DFT results

DFT-r2SCAN predicts that bismuth substituting for tungsten (BiW) (site 3 of 3) in HfW3N2 in P4mm, tetragonal (16.7% Bi-doped) (remark: doubtful: the cell's symmetry or starting geometry may have kept it from a lower structure) has a mean dopant–neighbour distance over the 5 closest atoms of 2.321 Å.

DFT-PBEsol gives a neutral niobium vacancy (VNb) in NbMo2Pt in P42/mmc, tetragonal (supercell size: 32 atoms, reference: pure elements) a defect formation energy of 2.28 eV.

WC predicts that Rh8CoNi in P2/m has a magnetization M of 0.27 Bohr magnetons per atom.

DFT-r2SCAN gives SrNi3Ge2(10-10) in P63/mmc, hexagonal (10.4-Å-thick slab) a calculated E_gap of 0.00 eV.

DFT-PBEsol gives Ti4C2SSe(11-20) in P-6m2, hexagonal (6.4-Å-thick slab) a vacuum work function of 3.96 eV.

optB88-vdW gives Ti6CO2 in Pnnm a D(E) averaged from about 0.4 eV below to about 0.4 eV above E_F of 0.774 states/eV per atom.

r²SCANh predicts that BaSrRhH5 in Imm2, orthorhombic (remark: doubtful: it includes the strain energy of another functional's geometry) has a ΔE_mix vs. I4mm Sr2RhH5 and I4mm Ba2RhH5 of 12.57 meV atom⁻¹.

TM predicts that NaLiScSbS4 in P2/m, monoclinic has an electron effective mass of 0.76 m_e.

DFT-PBEsol gives a neutral palladium-on-bismuth antisite defect (PdBi) (site 2 of 2) in CrPd12Bi3 in P4/mmm, tetragonal (32 atoms per supercell) a D(E) averaged from about 0.4 eV below to about 0.4 eV above E_F of 0.806 states/eV per atom, a spin polarization near the Fermi level of 28.29 %, a cell spin magnetic moment of 6.186 μB and a largest single-site spin moment (m_max) of 3.065 μB.

DFT-HSE06 predicts that Mg8O2AsS5 in P1, triclinic (close dopant pair) has a calculated largest E_g near the Fermi energy of 2.173 eV, a calculated ε(lowest unoccupied) − ε(highest occupied) of 2.173 eV and an energy change ΔE on forming the pair from isolated defects of -1.349 eV.

DFT-PBEsol gives a neutral lithium interstitial defect (Li_i) in CaMg6ZnO8 in P4/mmm, tetragonal (32 atoms per supercell) (remark: doubtful) a cell spin magnetic moment of 0.047 μB and a largest single-site spin moment (m_max) of 0.013 μB.

DFT-r2SCAN predicts that In2TeS5 in P1, triclinic has a Hill-averaged shear modulus G_H of 8.64 GPa, a Hill Young's modulus E_H of 22.28 GPa, a Poisson's ratio (Hill) of 0.289, a longitudinal wave speed c_L in a polycrystal of 2.801 km/s, a polycrystalline transverse sound velocity of 1.526 km/s and a Debye temperature Θ_D from the average sound velocity of 165.1 K.